Na3Ca3InP4 (P63mc) was studied in DFT-r2SCAN, where its refractive indices for light polarised (across c) equals 2.522 and its refractive indices for light polarised (along c) equals 2.656.
Within DFT-r2SCAN, YBO2Se (#36) is found to have a refractive indices for light polarised (along a) of 2.174, a refractive indices for light polarised (along b) of 1.799 and a refractive indices for light polarised (along c) of 1.959.
Pb5I2F8 (#160) was studied in DFT-r2SCAN, where its refractive indices for light polarised (across c) equals 2.090 and its refractive indices for light polarised (along c) equals 2.124.
Within DFT-r2SCAN, orthorhombic barium metasilicate is found to have a refractive indices for light polarised (along a) of 1.687, a refractive indices for light polarised (along b) of 1.683 and a refractive indices for light polarised (along c) of 1.688. Experimentally, BaSiO3 (P212121) has a refractive index of 1.67.
Within DFT-r2SCAN, Ta2W2O11 (#5) is found to have a refractive indices for light polarised (at θ = 3° from z and φ = 180° from x) of 1.893, a refractive indices for light polarised (along b) of 1.924 and a refractive indices for light polarised (at θ = 87° from z and φ = 0° from x) of 1.981.
Within DFT-r2SCAN, C12H6N4O2Zn (#7) is found to have a refractive indices for light polarised (at θ = 41° from z and φ = 0° from x) of 1.505, a refractive indices for light polarised (at θ = 49° from z and φ = 180° from x) of 1.842 and a refractive indices for light polarised (along b) of 2.073.
Within DFT-r2SCAN, gamma-lead tetragermanate is found to have a refractive indices for light polarised (at θ = 39° from z and φ = 180° from x) of 1.871, a refractive indices for light polarised (along b) of 1.940 and a refractive indices for light polarised (at θ = 51° from z and φ = 0° from x) of 1.949. In experiments on PbGe4O9 (otjisumeite), the refractive index is 1.943 (single crystal, at 589 nm, greatest principal value).
Within r²SCAN and r²SCAN+rVV10, ordered CdTe0.5S0.5 (#122) is found to have a refractive indices for light polarised (across c) of 2.564 and a refractive indices for light polarised (along c) of 2.583.
ordered Mg0.25Zn0.75O (#8) was studied in DFT-r2SCAN, where its refractive indices for light polarised (at θ = 24° from z and φ = 180° from x) equals 1.943, its refractive indices for light polarised (along b) equals 1.955 and its refractive indices for light polarised (at θ = 66° from z and φ = 0° from x) equals 1.960.
Ca2ZrSnO6 (#146) was studied in DFT-r2SCAN, where its refractive indices for light polarised (across c) equals 1.999 and its refractive indices for light polarised (along c) equals 1.971.
Within DFT-r2SCAN, AgBi2CuO2S2 (P-4m2) is found to have a refractive indices for light polarised (across c) of 3.233 and a refractive indices for light polarised (along c) of 3.068.
Within DFT-r2SCAN, wurtzite BeO (P63mc) is found to have a refractive indices for light polarised (across c) of 1.711 and a refractive indices for light polarised (along c) of 1.727. In experiments on it, the refractive index is 1.719 (hexagonal, at 589 nm, in the basal plane, 298 K) and the refractive index is 1.732 (wurtzite, at 589 nm, along c).
Within DFT-r2SCAN, niocalite Ca7NbSi4O17F is found to have a refractive indices for light polarised (along b) of 1.719, a refractive indices for light polarised (at θ = 15° from z and φ = 180° from x) of 1.728 and a refractive indices for light polarised (at θ = 75° from z and φ = 0° from x) of 1.737.
CuAu-ordered copper aluminum disulfide was studied in DFT-r2SCAN, where its refractive indices for light polarised (across c) equals 2.411 and its refractive indices for light polarised (along c) equals 2.489. In the lab, CuAlS2 (chalcopyrite, I-42d) shows a refractive index of 2.4.
Within DFT-r2SCAN, Nb2Co2AlSb (#122) is found to have a refractive indices for light polarised (across c) of 4.708 and a refractive indices for light polarised (along c) of 4.715.
Within r²SCAN and r²SCAN+rVV10, potassium monophosphide (KP) (#19) is found to have a refractive indices for light polarised (along a) of 2.798, a refractive indices for light polarised (along b) of 2.162 and a refractive indices for light polarised (along c) of 2.151.
Within DFT-r2SCAN, Li2In2GeS6 (#9) is found to have a refractive indices for light polarised (along b) of 2.113, a refractive indices for light polarised (at θ = 55° from z and φ = 0° from x) of 2.191 and a refractive indices for light polarised (at θ = 35° from z and φ = 180° from x) of 2.259.
Within DFT-r2SCAN, ordered AlSb0.5As0.5 (#122) is found to have a refractive indices for light polarised (across c) of 3.060 and a refractive indices for light polarised (along c) of 3.060.
ZnInGaSe2S2 (P1) was studied in DFT-r2SCAN, where its refractive indices for light polarised (at θ = 79° from z and φ = 173° from x) equals 2.439, its refractive indices for light polarised (at θ = 73° from z and φ = 80° from x) equals 2.457 and its refractive indices for light polarised (at θ = 20° from z and φ = −65° from x) equals 2.472.
MgZnSeS (#156) was studied in DFT-r2SCAN, where its refractive indices for light polarised (across c) equals 2.235 and its refractive indices for light polarised (along c) equals 2.184.
Within DFT-r2SCAN, Ga2GeO4 (Ama2) is found to have a refractive indices for light polarised (along a) of 1.888, a refractive indices for light polarised (along b) of 1.834 and a refractive indices for light polarised (along c) of 1.931.
Within DFT-r2SCAN, MgBe2Se3 (#9) is found to have a refractive indices for light polarised (at θ = 46° from z and φ = 180° from x) of 2.267, a refractive indices for light polarised (along b) of 2.268 and a refractive indices for light polarised (at θ = 44° from z and φ = 0° from x) of 2.274.
Within DFT-r2SCAN, Fe2AsP3 (Pm) is found to have a refractive indices for light polarised (along b) of 4.206, a refractive indices for light polarised (along a) of 4.385 and a refractive indices for light polarised (along c) of 4.597.
Within DFT-r2SCAN, magnesium tin nitride (MgSnN2) (#122) is found to have a refractive indices for light polarised (across c) of 2.350 and a refractive indices for light polarised (along c) of 2.430.